Simulation summary

| Crystal | Case | Method | Remark | Result |
|---|---|---|---|---|
| Cl-terminated Si(100)-(2×1) (one Cl per dimer atom) | etch step (*Si)2(*SiCl)CCl + HCl(g) → (*Si)(*SiCl)CHCl + *SiCl (HCl breaking the C-Si back bond; C in place of the reacting Si atom), periodic slab with a lateral area of 1.18 nm² | transition-state theory on HSE06-D3(BJ)//r2SCAN+rVV10 | r2SCAN+rVV10 missed its lab check on barriers; a higher saddle may lie on the way | log10(r/s⁻¹) for barrier crossing per vacant site from the gas at 1 Torr and 25 °C -27.3; log10(r/s⁻¹) for barrier crossing per vacant site from the gas at 1 Torr and 250 °C -14.5; log10(r/s⁻¹) for barrier crossing per vacant site from the gas at 1 Torr and 600 °C -7.5; decadic logarithm of the barrier-crossing rate constant in s⁻¹ from the adsorbed state at 25 °C -21.4; decadic logarithm of the barrier-crossing rate constant in s⁻¹ from the adsorbed state at 250 °C -7.6 |
| Σ29 (423)[11-2] symmetrical tilt grain boundary in face-centered cubic rhodium | - | r2SCAN meta-GGA | not checked against measurements | work of separation of the interface 3.79 J/m² |
| interstitial Al in amorphous LaAlO3 | total cell charge +3, mean over cells of the lowest-energy site | r2SCAN meta-GGA | this method missed its lab check; a learned potential made the glass | shortest Al–X distance (X = any atom) 1.72 Å |
| N on O's site in amorphous In-Ga-Zn oxide (In:Ga:Zn = 1:1:2) | at an O site originally bonded to Zn at 1.93 Å, Zn at 2.01 Å, In at 2.08 Å, Zn at 2.11 Å, Fermi level at the conduction band minimum, against ½N2 and ½O2 | HSE06 hybrid DFT | a learned potential made the glass; not checked against measurements, and a related check on crystals missed; one site in one model | formation energy in charge state +1 5.42 eV; formation energy in charge state -1 4.07 eV |
| parallel bilayer of GaSe-type AlS on H-MoTe2 in AbA BccB stacking | stacking order: bottom → top, anions: uppercase, in-plane lattices: strained to match | r2SCAN+rVV10 | not checked against measurements | vertical distance between the nearest atomic planes of adjacent layers 3.440 Å; Δφ (electrostatic potential in vacuum, above minus below) 78.1 mV; interlayer C-mode frequency (rigid-layer approximation) 17.7 cm^-1; rigid-layer breathing mode frequency 31.9 cm^-1; Δne transferred from the lower to the upper layer -1.38 ×10¹² cm⁻² |
| Σ73 (661)[1-10] symmetric tilt grain boundary in fcc Al | - | PBEsol + Landauer transport | the same calculation in r2SCAN missed its lab check | specific resistance (resistance × area) 0.251 fΩ m²; R̄ 26.7 %; G/A (Landauer) 1.064 ×10¹⁵ S/m² |
| slab model of the monoclinic ZrO2 (100) surface (P21/c, free-standing, 6 cation layers) | with 2 adsorbed HF per face in a 28 Å² surface unit cell | one-shot HSE06 on r2SCAN+rVV10 orbitals and geometries | not checked against measurements; sensitive to the arrangement of H | ionisation energy minus that of the adsorbate-free film (taken from the bulk valence band edge, mean of both sides) 0.15 eV |
| gas-phase reaction Ti(MeCp)(NMe2)3 → Ti(MeCp)H(NMe2)2 + MeN=CH2 | - | PBE0-D3(BJ) | - | absolute wavenumber of the transition state's imaginary normal mode 182 cm^-1; internuclear distance of the partially broken C-H bond in the activated complex 1.831 Å; internuclear distance of the partially broken Ti-N bond in the activated complex 2.841 Å; interatomic distance between titanium and hydrogen in the transition state, for the bond that forms 1.753 Å |
| single Al adatom on suspended graphene with one C vacancy, biaxially stretched by 2% | - | HSE06+rVV10 on r2SCAN+rVV10 geometries | not checked against measurements; leaving the opening costs more | activation energy for penetration of the sheet from the site where it lands 0.44 eV |
| low-density non-crystalline InGaZnO4 (mass density 5.53 g/cm³) | O atom (bonded to 3 In and 1 Ga; 2.39 Å from the defect) at an O vacancy (charge +2; the missing O was bonded to 3 In and 1 Ga; nearest metals Ga at 2.1 Å, In at 2.3 Å, In at 2.6 Å, In at 2.6 Å and Ga at 3.3 Å) | LAK on r2SCAN geometries | such values missed their lab check; a learned potential made the glass; includes a lasting rearrangement of the glass | nuclear quadrupole coupling constant C_Q of ¹⁷O 1.13 MHz |
| SiH3Cl* → SiH2Cl* + H* step on the Ni-terminated δ-Ni2Si(100) slab (axes b < a < c) | - | r2SCAN+rVV10//rev-vdW-DF2 | not checked against measurements | reaction energy relative to isolated adsorbed species, without coadsorbate interactions -0.49 eV |
| aqueous cleavage of the Si-O bond of C6H18O3Si3 (SMILES C[Si]1(C)O[Si](C)(C)[O:2][Si:1](C)(C)O1, between its mapped atoms) by water | direct mechanism in pure water, no adduct, 3 extra explicit H2O | PBE0-D3(BJ)/SMD//B3LYP-D4 | this method missed its lab check | effective activation Gibbs energy at 25 °C (maximum rise above the lowest preceding minimum, reactants included) 140.0 kJ/mol; log10 of the pseudo-first-order Eyring rate constant per bond in s⁻¹ at 25 °C in pure water -11.7 |